Computed values

| Crystal | Space group | Case | Theory | Result | expt. |
|---|---|---|---|---|---|
| Heusler MnCo2Ge | - | - | r²SCAN | average linear thermal expansivity at T = 300 K 9.8 ×10⁻⁶ K⁻¹; average linear thermal expansion coefficient between 300 and 1000 K 10.7 ×10⁻⁶ K⁻¹; αL (full QHA, 300 K) 10.3 ×10⁻⁶ K⁻¹; electronic thermal expansion coefficient αel 0.1 ×10⁻⁶ K⁻¹; mode-averaged Grüneisen parameter ⟨γ⟩ at T = 300 K 1.83; isochoric temperature derivative of pressure at 300 K 6.0 MPa/K | - |
| cubic La2O3 | - | O 1s XPS peak, reference: IrO2, in space group 136 | r²SCAN | binding energy EB (E_VBM = 0) 527.19 eV; XPS chemical shift -2.81 eV; core-level binding energy shift due to initial-state effects -4.10 eV; relaxation contribution to the binding energy shift 1.29 eV | - |
| α-InCuSe2 | - | - | r²SCAN | DOS-weighted average phonon frequency ωav 136 cm⁻¹; ΘD from the first moment of the phonon DOS 260 K; max. phononic bandgap width 17 cm⁻¹; zero-point energy 25.2 meV per atom; isochoric specific heat capacity (298 K) 0.284 J/g·K | Debye temperature 221.9 K (chalcopyrite) |
| trigonal PtP2O6F2 | P-3 | - | r2SCAN+rVV10 | average self-force constant of Pt 756 N/m; average self-force constant of P 1007 N/m; average self-force constant of O 388 N/m; average self-force constant of F 257 N/m | - |